When Al2 Ga1 In3 N6 (P3m1) ((0001) plane strained biaxially by +2.4%) is calculated with r2SCAN+D3(BJ)-ATM, the atomic volume is 13.4 Å³/atom.
When Ir1 Si1 Ta1 (F-43m) (under uniaxial strain of -4.5% in the [111] direction) is calculated with PBEsol, the ΔE vs. the undeformed cell is 33.26 meV per atom and the uniaxial tensile stress (negative in compression) is -13.67 GPa.
When Al3 Ni5 (Cmmm) is calculated with r2SCAN (remark: without LO-TO splitting), the ω_max(Γ) is 410 cm⁻¹.
When alpha-bismuth (under uniaxial strain of +3% in the [1-100] direction) is calculated with PBEsol (remark: doubtful: it relaxed to a cell whose proportions differ from the given one's by over 8%), the lowest zone-center optical phonon frequency (negative if imaginary) is 56.52 cm⁻¹.
We ran r2SCAN-L on Al2 Ba1 Pt1 Zn1 (I4mm) and found that its E_f is -0.61 eV per atom.
We ran PET-OMat-S (machine-learned potential) on Mn2OsSi (Pmmm) (on the lattice of Mn2FeSi) and found that its lowest zone-center optical phonon frequency (negative if imaginary) is 124.4 cm⁻¹.
When CuPtB2 (I-4m2) (at 4.5 GPa) is calculated with r2SCAN (remark: without LO-TO splitting), the ω_max(Γ) is 992 cm⁻¹.
When Mo4S7Te (R3m) is calculated with LDA, the E_f is -0.80 eV per atom.